DFT results

diamond cubic Si in Fd-3m, As on Si's site next to Te on Si's site, in its lowest form at each charge by HSE06 hybrid DFT (remark: the pair may not be bound) -> formation energy change ΔE_form at the VBM for defect charge +2 and a -1.5% hydrostatic change in cell volume 161 meV, formation energy change ΔE_form at the VBM for defect charge +2 and a +1.5% hydrostatic change in cell volume -158 meV, formation energy at +1% strain under [110] uniaxial stress relative to the unstrained crystal, charge state +2, energetically most favourable orientation, Fermi level at the valence band maximum -17 meV
cubic Y2O3 in Ia-3, Fe on Y's site, in its lowest form at each charge by HSE06 hybrid DFT (remark: the supercell may bias an open shell's anisotropy; not checked against measurements) -> formation energy change ΔE_form at the VBM for defect charge -1 and a -1.5% hydrostatic change in cell volume -65 meV, formation energy change ΔE_form at the VBM for defect charge -1 and a +1.5% hydrostatic change in cell volume 57 meV, change in defect formation energy at -2% biaxial strain in the (001) plane, most favorable orientation, charge state -1, Fermi level at the VBM -160 meV, change in defect formation energy at +2% biaxial strain in the (001) plane, most favorable orientation, charge state -1, Fermi level at the VBM -20 meV, formation energy at -1% strain under [110] uniaxial stress relative to the unstrained crystal, charge state -1, energetically most favourable orientation, Fermi level at the valence band maximum -40 meV, formation energy at +1% strain under [110] uniaxial stress relative to the unstrained crystal, charge state -1, energetically most favourable orientation, Fermi level at the valence band maximum -12 meV
wurtzite GaN in P63mc, nearest-neighbor F(i)–Sn(Ga) pair, in its lowest form at each charge by HSE06 hybrid DFT (remark: not checked against measurements) -> change in defect formation energy at -1.5% volumetric strain under hydrostatic deformation, charge state 0 264 meV, change in defect formation energy at +1.5% volumetric strain under hydrostatic deformation, charge state 0 -253 meV, ΔE_form (-2% biaxial strain, (001) plane, q = 0) 568 meV, ΔE_form (+2% biaxial strain, (001) plane, q = 0) -526 meV, change in defect formation energy at -1% strain under uniaxial stress along [100] for charge state 0, most favorable orientation 86 meV, change in defect formation energy at +1% strain under uniaxial stress along [100] for charge state 0, most favorable orientation -96 meV
tetragonal GeO2, nearest-neighbor Si(Ge)–As(Ge) pair, in its lowest form at each charge by HSE06 hybrid DFT (remark: not checked against measurements) -> formation energy change ΔE_form at the VBM for defect charge +1 and a -1.5% hydrostatic change in cell volume -125 meV, formation energy change ΔE_form at the VBM for defect charge +1 and a +1.5% hydrostatic change in cell volume 115 meV, change in defect formation energy at -2% biaxial strain in the (001) plane for charge state +1, with the Fermi level at the VBM -178 meV, change in defect formation energy at +2% biaxial strain in the (001) plane for charge state +1, with the Fermi level at the VBM 68 meV, ΔEf (q = +1, EF = E_VBM) at -1% strain under uniaxial stress along [100] -24 meV, ΔEf (q = +1, EF = E_VBM) at +1% strain under uniaxial stress along [100] 11 meV
zinc-blende GaP in F-43m, nearest-neighbor Mg(Ga)–Cd(Ga) pair, in its lowest form at each charge by HSE06 hybrid DFT (remark: a doubtful electronic state; not checked against measurements) -> change in defect formation energy at -1.5% volumetric strain under hydrostatic deformation, charge state 0 130 meV, change in defect formation energy at +1.5% volumetric strain under hydrostatic deformation, charge state 0 -128 meV, E_f(ε) − E_f(0) for charge state q = 0, biaxial strain ε = -2% in the (001) plane, most favorable orientation 3 meV, change in defect formation energy at -1% strain under uniaxial stress along [110] for charge state 0, most favorable orientation -76 meV, change in defect formation energy at +1% strain under uniaxial stress along [110] for charge state 0, most favorable orientation -92 meV
zinc-blende AsGa in F-43m, Sb(Ga) defect, in its lowest form at each charge by HSE06 hybrid DFT -> formation energy change ΔE_form at the VBM for defect charge +2 and a -1.5% hydrostatic change in cell volume 108 meV, formation energy change ΔE_form at the VBM for defect charge +2 and a +1.5% hydrostatic change in cell volume -104 meV, change in defect formation energy at -2% biaxial strain in the (001) plane for charge state +2, with the Fermi level at the VBM 327 meV, change in defect formation energy at +2% biaxial strain in the (001) plane for charge state +2, with the Fermi level at the VBM 114 meV, ΔEf (q = +2, EF = E_VBM) at -1% strain under uniaxial stress along [110] 158 meV, ΔEf (q = +2, EF = E_VBM) at +1% strain under uniaxial stress along [110] 28 meV
zinc-blende SZn in F-43m, nearest-neighbor Al(Zn)–Al(Zn) pair, in its lowest form at each charge by HSE06 hybrid DFT (remark: not checked against measurements) -> change in defect formation energy at -1.5% volumetric strain under hydrostatic deformation, charge state 0 -1 meV, change in defect formation energy at +1.5% volumetric strain under hydrostatic deformation, charge state 0 -11 meV, E_f(ε) − E_f(0) for charge state q = 0, biaxial strain ε = -2% in the (001) plane, most favorable orientation -57 meV, E_f(ε) − E_f(0) for charge state q = 0, biaxial strain ε = +2% in the (001) plane, most favorable orientation -27 meV, change in defect formation energy at -1% strain under uniaxial stress along [110] for charge state 0, most favorable orientation -28 meV, change in defect formation energy at +1% strain under uniaxial stress along [110] for charge state 0, most favorable orientation -24 meV
β-N4Si3, nearest-neighbor Ge(Si)–C(N) pair, in its lowest form at each charge by HSE06 hybrid DFT (remark: not checked against measurements) -> formation energy change ΔE_form at the VBM for defect charge -1 and a -1.5% hydrostatic change in cell volume 185 meV, formation energy change ΔE_form at the VBM for defect charge -1 and a +1.5% hydrostatic change in cell volume -182 meV, change in defect formation energy at -2% biaxial strain in the (001) plane for charge state -1, with the Fermi level at the VBM 317 meV, change in defect formation energy at +2% biaxial strain in the (001) plane for charge state -1, with the Fermi level at the VBM -323 meV, formation energy at -1% strain under [100] uniaxial stress relative to the unstrained crystal, charge state -1, energetically most favourable orientation, Fermi level at the valence band maximum -22 meV, formation energy at +1% strain under [100] uniaxial stress relative to the unstrained crystal, charge state -1, energetically most favourable orientation, Fermi level at the valence band maximum -81 meV
α-Al2O3 in R-3c, Ca on Al's site next to Si on Al's site, in its lowest form at each charge by HSE06 hybrid DFT (remark: not checked against measurements) -> formation energy change ΔE_form at the VBM for defect charge -2 and a -1.5% hydrostatic change in cell volume 531 meV, formation energy change ΔE_form at the VBM for defect charge -2 and a +1.5% hydrostatic change in cell volume -528 meV, change in defect formation energy at -2% biaxial strain in the (001) plane for charge state -2, with the Fermi level at the VBM 1213 meV, change in defect formation energy at +2% biaxial strain in the (001) plane for charge state -2, with the Fermi level at the VBM -1702 meV, formation energy at -1% strain under [100] uniaxial stress relative to the unstrained crystal, charge state -2, energetically most favourable orientation, Fermi level at the valence band maximum 192 meV, formation energy at +1% strain under [100] uniaxial stress relative to the unstrained crystal, charge state -2, energetically most favourable orientation, Fermi level at the valence band maximum -327 meV
4H-CSi in P63mc, nearest-neighbor Ge(Si)–B(C) pair, in its lowest form at each charge by HSE06 hybrid DFT (remark: the spin is unsure; not checked against measurements) -> formation energy change ΔE_form at the VBM for defect charge +1 and a -1.5% hydrostatic change in cell volume 160 meV, formation energy change ΔE_form at the VBM for defect charge +1 and a +1.5% hydrostatic change in cell volume -158 meV, change in defect formation energy at -2% biaxial strain in the (001) plane for charge state +1, with the Fermi level at the VBM 278 meV, formation energy at -1% strain under [100] uniaxial stress relative to the unstrained crystal, charge state +1, energetically most favourable orientation, Fermi level at the valence band maximum 102 meV, formation energy at +1% strain under [100] uniaxial stress relative to the unstrained crystal, charge state +1, energetically most favourable orientation, Fermi level at the valence band maximum -20 meV
beta-Ga2O3 in C2/m, Ca on Ga's site next to Ge on Ga's site, in its lowest form at each charge by HSE06 hybrid DFT (remark: not checked against measurements) -> change in defect formation energy at -1.5% volumetric strain under hydrostatic deformation, charge state 0 193 meV, change in defect formation energy at +1.5% volumetric strain under hydrostatic deformation, charge state 0 -193 meV, ΔE_form (-2% biaxial strain, (001) plane, q = 0) 405 meV, ΔE_form (+2% biaxial strain, (001) plane, q = 0) -436 meV, formation energy relative to the unstrained crystal at -1% strain under [100] uniaxial stress, defect charge 0 49 meV, formation energy relative to the unstrained crystal at +1% strain under [100] uniaxial stress, defect charge 0 -50 meV